Computed values

When GdY₃Al₄O₁₂ (Pm) (keeping the GdY₃Sc₄O₁₂ lattice) is calculated with HISS, the electron effective mass is 0.40 m_e.

When Cu₇Co (I4/mmm) is calculated with PET-OMat-S (machine-learned potential), the elastic Debye temperature is 358.5 K.

When Co3AgCu3 (I4mm) is calculated with DFT-r2SCAN, the density of states within about 0.2 eV of the Fermi level is 0.471 states/eV per atom, the spin polarisation near the Fermi level is -49.02 % and the largest spin moment on one atom is 1.875 μB.

We ran DFT-r2SCAN on CaZrN₂ (P4/nmm) and found that its shear modulus (Hill average) is 28.79 GPa, its Young's modulus (Hill average) is 80.06 GPa and its Poisson's ratio (Hill average) is 0.390.

We ran PBEsol+SOC on U₃Si (I4/mmm) (relaxed from C2/m) and found that its density of states within about 0.2 eV of the Fermi level is 2.150 states/eV per atom and its energy relative to the Fmmm structure is 0.000 meV/atom.

When K₂PdBr₃Cl (Amm2) is calculated with DD-r²SCANH, the calculated band gap is 4.37 eV.

We ran HISS+SOC on SrTaNO2 (P4mm) and found that its elastic Debye temperature is 484.6 K.

When ZrVS₂Se₂ (P3̄m1) (under biaxial strain of -2% in the (0001) plane) is calculated with rev-vdW-DF2, the strain normal to the (0001) plane is 0.875 %.

When Sn₂GeSi₅ (Amm2) is calculated with rSCAN, the electron effective mass is 0.13 m_e.

We ran DFT-PBEsol on K₂Pd₂CoS₄ (Fmmm) (spins antiparallel between neighbouring (001) planes) and found that its density is 3.991 g/cm³ and its mean distance to the nearest neighbour is 2.481 Å.

We ran optB88-vdW on SnS (P2₁/m) (under biaxial strain of +1% in the (001) plane) and found that its hole mass (harmonic mean over directions) is 0.176 m_e. Experimentally, unstrained SnS (orthorhombic, Pnma) has a hole mass of 0.95 m_e (density-of-states).

We ran WC on CoCuP (F4̄3m) (keeping the CoCuAs lattice) and found that its density of states within about 0.2 eV of the Fermi level is 0.948 states/eV per atom, its mean Fermi velocity is 3.954 10⁵ m/s and its largest spin moment on one atom is 0.001 μB.

When C5H8O3S2 (P21/c) (at 2 GPa) is calculated with r²SCAN+D3(BJ), the electron effective mass is 1.92 m_e.

We ran SCAN on MnFeCo₃Pd₃ (P4mm) and found that its density of states within about 0.2 eV of the Fermi level is 0.598 states/eV per atom, its spin polarisation near the Fermi level is -49.86 % and its largest spin moment on one atom is 3.651 μB.

When Cu₂CdPbSeS₃ (P1) is calculated with DFT (LDA), the calculated band gap is 0.00 eV.

When Rh₄Ru (R3̄m) is calculated with DFT-PBEsol, the density of states within about 0.2 eV of the Fermi level is 1.165 states/eV per atom.

We ran AM05 on L12 CoPt₃ (+2% equibiaxial strain in (110), other strain components zero) and found that its density of states within about 0.2 eV of the Fermi level is 1.458 states/eV per atom, its mean Fermi velocity is 3.122 10⁵ m/s, its spin polarisation near the Fermi level is -42.74 %, its largest spin moment on one atom is 1.977 μB, its energy relative to the unstrained cell is 19.95 meV/atom and its mean in-plane stress, positive in tension is 10.97 GPa. Measurements on unstrained CoPt3 (L1_2 ordered, Pm-3m) find an ordered moment of 1.64 μB (for Co, bulk, chemically ordered, polarized neutron scattering).

When Mo₅W₄Al (P4/mmm) is calculated with DFT-HSE06, the volume is 15.5 Å³/atom.

We ran OFR2 on Ti₄AlC₂O (P6̄m2) and found that its formation energy is -1.38 eV/atom.

When Al₂B₃P₄As (R3m) (under biaxial strain of -1% in the (0001) plane) is calculated with DFT-r2SCAN, the calculated smallest direct gap is 1.782 eV.

When Li₂SnF₆ (R3) (keeping the Li₂PbF₆ lattice) is calculated with DFT-PBEsol, the calculated band gap is 5.28 eV.

When C₂H₇N₃S₂ (P1̄) (at a pressure of 2 GPa) is calculated with r²SCAN+D3(BJ), the electron effective mass is 1.48 m_e.

When TaZn₃ (I4/mmm) is calculated with DFT-PBEsol, the density of states within about 0.2 eV of the Fermi level is 0.648 states/eV per atom, the shear modulus (Hill average) is 57.53 GPa, the Young's modulus (Hill average) is 151.8 GPa, the elastic constant C11 is 214.4 GPa, the elastic constant C12 is 95.75 GPa and the elastic constant C13 is 116.6 GPa.

We ran DFT-HSE06 on FrK₂NbO₄ (I4̄2m) (+3% shear deformation between [110] and [001]) and found that its calculated band gap is 5.07 eV.

When ZnAl₂GeO₆ (P6̄m2) is calculated with DFT (LDA), the volume is 10.0 Å³/atom.

When ferroelectric orthorhombic ZrO₂ (+3% shear deformation between [010] and [100]) is calculated with mBEEF (remark: doubtful), the electron effective mass is 1.94 m_e.

We ran rev-vdW-DF2 on ReTi₂S₂Se₄ (P3m1) and found that its formation energy is -0.79 eV/atom.

When KAlTe₂ (P4₂/m) (under biaxial strain of +3% in the (001) plane) is calculated with DFT-HSE06, the strain normal to the (001) plane is -0.438 %.

When AgCuO₂ (P2₁/c) (+5.4% shear deformation between [100] and [010]) is calculated with vdW-DF-cx, the energy relative to the unstrained cell is 3.922 meV/atom and the shear stress is 2.083 GPa.

We ran PET-OMat-S (machine-learned potential) on Zr₂TiHfS₈ (P3̄m1) (remark: doubtful: it includes the strain energy of another functional's geometry) and found that its formation energy is -1.47 eV/atom.

We ran DFT-HSE06 on Ti3VAl2N2 (P-3m1) (remark: doubtful: it includes the strain energy of another functional's geometry) and found that its formation energy is -1.18 eV/atom.

We ran DFT-PBEsol on Cd₂Sn₂HgTe₅ (P1̄) and found that its lattice constant a is 6.098 Å, its lattice constant b is 7.457 Å, its lattice constant c is 7.481 Å, its density is 7.605 g/cm³ and its mean distance to the nearest neighbour is 3.005 Å.